Computed values

Ba$_2$AsF$_7$ (space group C2/c) was studied in r²SCAN, where its Froehlich coupling parameter of the electron polaron equals 11.6, its Fröhlich coupling constant α for holes equals 19.3 and its mean LO phonon frequency ω$_{LO}$ equals 42 meV. SrCaLaSbO6 (space group Pc) was studied in r²SCAN, where its Froehlich coupling parameter of the electron polaron equals 2.55, its E$_b$ (electron polaron) equals 155 meV, its electron polaron mass equals 1.1 mₑ and its mean LO phonon frequency ω$_{LO}$ equals 59 meV. Within r²SCAN, silver copper aluminum selenide (AgCuAl$_2$Se$_4$) (space group I$\bar{4}$2m) is found to have a Froehlich coupling parameter of the electron polaron of 0.277, an E$_b$ (electron polaron) of 11 meV, an electron polaron mass of 0.17 mₑ, a Fröhlich coupling constant α for holes of 0.629, a binding energy of the hole polaron of 24 meV and an effective mass of the hole polaron of 1.0 mₑ. Within r²SCAN, silver copper aluminum oxide (AgCuAl$_2$O$_4$) (space group P$\bar{6}$m2) is found to have a Froehlich coupling parameter of the electron polaron of 1.17, an E$_b$ (electron polaron) of 84 meV, an electron polaron mass of 1.1 mₑ, a Fröhlich coupling constant α for holes of 3.15 and a mean LO phonon frequency ω$_{LO}$ of 72 meV. Within r²SCAN, CaBiO3 (space group R3) is found to have a Froehlich coupling parameter of the electron polaron of 1.56, an E$_b$ (electron polaron) of 89 meV, an electron polaron mass of 0.91 mₑ, a Fröhlich coupling constant α for holes of 2.74, a binding energy of the hole polaron of 160 meV and an effective mass of the hole polaron of 3.7 mₑ. Within r²SCAN, Ca$_3$P$_6$O$_6$N$_8$ (space group P$\bar{3}$) is found to have a Froehlich coupling parameter of the electron polaron of 4.48, an E$_b$ (electron polaron) of 220 meV, an electron polaron mass of 2.8 mₑ, a Fröhlich coupling constant α for holes of 6.38 and a mean LO phonon frequency ω$_{LO}$ of 46 meV. Within r²SCAN, the rubidium sodium rhodium fluoride Rb2NaRhF6 (space group Fm-3m) is found to have a Froehlich coupling parameter of the electron polaron of 7.89, a Fröhlich coupling constant α for holes of 18.4 and a mean LO phonon frequency ω$_{LO}$ of 32 meV. silver cadmium gallium selenide (AgCd$_2$GaSe$_4$) (space group I$\bar{4}$2m) was studied in r2SCAN+rVV10 and r2SCAN, where its Froehlich coupling parameter of the electron polaron equals 0.317, its E$_b$ (electron polaron) equals 7.9 meV, its electron polaron mass equals 0.10 mₑ, its Fröhlich coupling constant α for holes equals 0.773, its binding energy of the hole polaron equals 19 meV and its mean LO phonon frequency ω$_{LO}$ equals 25 meV. bismuth indium selenide (Bi$_3$InSe$_6$) (space group R3m) was studied in r2SCAN+rVV10 and r2SCAN, where its Froehlich coupling parameter of the electron polaron equals 0.567, its E$_b$ (electron polaron) equals 10 meV, its electron polaron mass equals 0.19 mₑ, its Fröhlich coupling constant α for holes equals 1.02, its binding energy of the hole polaron equals 19 meV and its effective mass of the hole polaron equals 0.66 mₑ. Within r2SCAN+rVV10 and r2SCAN, Sn3F8 (space group P21/c) is found to have a Froehlich coupling parameter of the electron polaron of 4.55, an E$_b$ (electron polaron) of 184 meV, an electron polaron mass of 2.5 mₑ, a Fröhlich coupling constant α for holes of 8.80 and a mean LO phonon frequency ω$_{LO}$ of 38 meV. ordered Hf$_{0.5}$Zr$_{0.5}$O$_2$ (space group I4$_1$/a) was studied in r²SCAN, where its Froehlich coupling parameter of the electron polaron equals 2.86, its E$_b$ (electron polaron) equals 187 meV, its electron polaron mass equals 1.8 mₑ and its mean LO phonon frequency ω$_{LO}$ equals 63 meV. HoHSe (space group P$\bar{6}$m2) was studied in r²SCAN, where its Froehlich coupling parameter of the electron polaron equals 0.514, its E$_b$ (electron polaron) equals 24 meV, its electron polaron mass equals 0.28 mₑ, its Fröhlich coupling constant α for holes equals 0.508, its binding energy of the hole polaron equals 24 meV and its effective mass of the hole polaron equals 0.25 mₑ. Within r²SCAN, strontium lanthanum oxide (Sr$_2$La$_2$O$_5$) (space group Cmce) is found to have a Froehlich coupling parameter of the electron polaron of 3.84, an E$_b$ (electron polaron) of 233 meV, an electron polaron mass of 4.1 mₑ and a mean LO phonon frequency ω$_{LO}$ of 57 meV. LuCuS2 (space group P3m1) was studied in r²SCAN, where its Froehlich coupling parameter of the electron polaron equals 1.08, its E$_b$ (electron polaron) equals 36 meV, its electron polaron mass equals 0.92 mₑ, its Fröhlich coupling constant α for holes equals 0.923, its binding energy of the hole polaron equals 31 meV and its effective mass of the hole polaron equals 0.76 mₑ. Within r²SCAN, barium tantalum oxide (Ba$_2$Ta$_2$O$_7$) (space group C2/m) is found to have a Froehlich coupling parameter of the electron polaron of 2.71, an E$_b$ (electron polaron) of 129 meV, an electron polaron mass of 0.95 mₑ and a mean LO phonon frequency ω$_{LO}$ of 46 meV. Within r²SCAN, wurtz-stannite GaCd$_2$AgS$_4$ is found to have a Froehlich coupling parameter of the electron polaron of 0.518, an E$_b$ (electron polaron) of 18 meV, an electron polaron mass of 0.19 mₑ, a Fröhlich coupling constant α for holes of 1.34, a binding energy of the hole polaron of 48 meV and an effective mass of the hole polaron of 1.3 mₑ.